Simulation summary

F diffusion along the coincidence interface of Ir(111) with N-terminated TiN(111) (matched at 16:13 surface cells, rotated by 13.9°, TiN strained by 0.8% and 0.8%) was studied in RPBE (remark: the same calculation in r2SCAN missed its lab check; an idealized interface), where its barrier to interstitial diffusion of F along [-101] equals 1.64 eV and its barrier to interstitial diffusion of F along [1-21] equals 1.64 eV.

Within GGA-PBEsol, F diffusion along the Σ11 (113)[1-10] symmetric tilt grain boundary in bcc Mo (remark: the same calculation in r2SCAN missed its lab check) is found to have a barrier to interstitial diffusion of F along [1-10] of 0.38 eV and a barrier to interstitial diffusion of F along [33-2] of 2.48 eV.